First-principles data

formula  space group  theory  result
Nb5 Si1  Cmmm, no. 65  r²SCAN  states at the Fermi level per eV per atom of its element (Nb 4d) 0.70; states at the Fermi level per eV per atom of its element (Si 3p) 0.30
LuAu2In  Fm-3m  r²SCAN  states at Fermi level with spin-orbit coupling 0.38 per eV per atom
Ag2 Ni1 Sr8  C2/m, no. 12  r2SCAN+rVV10  nearest neighbours (Ag–Ag) 2.86 Å; nearest neighbours (Sr–Ni) 2.87 Å; nearest neighbours (Sr–Ag) 3.20 Å
CaCu4Ga  P-6m2  r²SCAN  interband ε2 (0.5 eV) 15; interband ε2 (0.75 eV) 44; interband ε2 (1 eV) 46; interband ε2 (1.25 eV) 26; interband ε2 (1.5 eV) 14; interband ε2 (2 eV) 6.7
NaScCr$_{2}$O$_{8}$·2H$_{2}$O  C2/c, no. 15  r2SCAN shifted to the HSE06 gap  refractive index at long wavelengths 1.97; electronic permittivity 3.88; refractive index at 589 nm 2.05; birefringence at long wavelengths 0.105; birefringence at 589 nm 0.114; Abbe number 17
β-silver gallium oxide  -  r²SCAN  electron density of states mass 0.25 m_e; effective density of conduction states at 300 K 3.1e+18 per cm³; distance to the next conduction band 3.77 eV; hole mass 6.4 m_e; hole density of states mass 20 m_e; effective density of valence states at 300 K 2.2e+21 per cm³
Au3 Hf2 Ir1  P4mm, no. 99  r²SCAN  mean interband ε2 from 800 to 2500 nm 15
Sc2 Y1 Zn1  Immm, no. 71  r²SCAN  mean Bader charge (Zn) -2.10 e
Ni1 S1 Se1  P3m1, no. 156  r2SCAN+rVV10  permittivity at 633 nm (ε1) -4.3; permittivity at 633 nm (ε2) 25
Ba3 O9 Te2  P6$_{3}$/mmc, no. 194  HSE  computed least direct gap 4.49 eV; computed band gap with spin-orbit coupling 4.50 eV; computed least direct gap with spin-orbit coupling 4.50 eV
As2 Hf3 Zr2  C2/m, no. 12  r²SCAN  quadrupole coupling size (As) 36.8 MHz; highest NQR line (As) 21.1 MHz
La2 O5 Sn1  Pbam, no. 55  r²SCAN  mean Bader basin volume (La) 17.0 Å³; mean Bader basin volume (Sn) 10.7 Å³; mean Bader basin volume (O) 12.9 Å³
Hf3 Rh4 Si4  Immm, no. 71  r²SCAN  interband ε2 (0.5 eV) 37; interband ε2 (0.75 eV) 22; interband ε2 (1 eV) 15; interband ε2 (1.25 eV) 22; interband ε2 (1.5 eV) 23; interband ε2 (2 eV) 21
Ba3Pt8Cu  R3m  r²SCAN  interband ε2 (0.5 eV) 37; interband ε2 (0.75 eV) 27; interband ε2 (1 eV) 20; interband ε2 (1.25 eV) 21; interband ε2 (1.5 eV) 24; interband ε2 (2 eV) 22
Co5 Ti4 Y1  P4/mmm, no. 123  r²SCAN  nearest neighbours (Ti–Co) 2.52 Å; nearest neighbours (Y–Co) 2.93 Å
V2Ni8B  Immm  r²SCAN  computed band gap 0.00 eV